Computed values

ScWO4Cl (space group P4/nmm)
functional: r2SCAN
density: 4.34 g/cm³
energy above competing phases: -6 meV/atom
cohesive energy: 6.26 eV/atom

Al2S4Zn (space group Fd-3m, no. 227), P-on-S substitution (P(S))
functional: r2SCAN, against HSE06's band edges
defect's acceptor level, above the valence-band top: 1.38 eV
defect's deepest level, from the nearer band edge: 1.38 eV
peak energy of the acceptor's emission: 1.54 eV
defect's classical barrier to capture: 1.15 eV

Ag3Po2 (space group P-421m, no. 113)
functional: r2SCAN
shear modulus: 7 GPa
Young's modulus: 20 GPa

Ag16AtCdIn15S15Se16 (space group P1, no. 1)
functional: HSEsol
theoretical band gap: 1.1 eV

B16ThY7 (space group P6/mmm, no. 191)
functional: LDA
magnetic moment: 0.0 μB/atom

I6In6Pb11SnTe12 (space group Cm, no. 8)
functional: r2SCAN+rVV10
theoretical band gap: 0.3 eV

CrLaSi2 (space group Cmcm, no. 63), (0 6 1) face
functional: r2SCAN
surface energy: 1.2 J/m2

LiSn2Te3 (space group P-3m1, no. 164)
functional: r2SCAN+rVV10
bulk modulus: 39 GPa

Al3GeN5Zn (space group P21, no. 4), (1 0 -3) face
functional: r2SCAN
surface energy: 2.1 J/m2

ClCo4La3Si4 (space group I-4m2, no. 119)
functional: r2SCAN
shear modulus: 44 GPa
Young's modulus: 113 GPa

ordered Mg0.8Cd0.2S (space group I4/m, no. 87)
functional: r2SCAN
theoretical band gap: 2.5 eV

HgCd2F6 (space group P3112), (2-1-12) surface
functional: r2SCAN+rVV10
surface energy: 0.7 J/m2

AlCu3Si2Tb3 (space group Cmc21, no. 36), (2 0 1) face
functional: r2SCAN
surface energy: 1.4 J/m2

ordered W0.75Mo0.25C (space group P-6m2, no. 187), isolated Cu solute atom
functional: r2SCAN
heat of solution of Cu: 4.11 eV
heat of solution of Cu at saturation: 4.11 eV
change of volume by one atom of Cu: -0.7 Å³
excess of the heat at saturation over that from the element: 0.00 eV

Cr3Gd2O12 (space group C2/c, no. 15)
functional: r2SCAN
theoretical band gap: 2.4 eV

BeGeN2 (space group Pna21, no. 33)
functional: HSE06
complexity factor of the electrons in HSE06: 1
electron mass in HSE06, in the lightest direction: 0.33 mₑ
electron mass in HSE06, in the heaviest direction: 0.42 mₑ
least vertical distance from the electrons' band to the next, near its edge, in HSE06: 1.31 eV
assured complexity factor of the electrons in HSE06: 1
assured density-of-states mass of the electrons in HSE06: 0.37 mₑ